Simulation summary

SnMo3Se2Te6 (#8) by r2SCAN+rVV10 (remark: doubtful: it includes the strain energy of another functional's geometry) -> formation energy -0.19 eV/atom
Hf2ZrSiO8 (#65) by r2SCAN+rVV10 (remark: doubtful: it includes the strain energy of another functional's geometry) -> formation energy -3.57 eV/atom
InAg3O2 (#51) by GGA-PBE -> formation energy -0.20 eV/atom
beta-thorium diarsenide by r2SCAN+SOC -> formation energy -1.22 eV/atom
YZrPt2 (#38) by SevenNet-0 (machine-learned potential) -> formation energy -1.12 eV/atom
GeSi2O6 (#5) by GGA-PBE -> formation energy -2.30 eV/atom
titanium orthosilicate (#216) by GGA-PBE -> formation energy -2.92 eV/atom
NdPd2As2 (#139) by GGA-PBE -> formation energy -0.86 eV/atom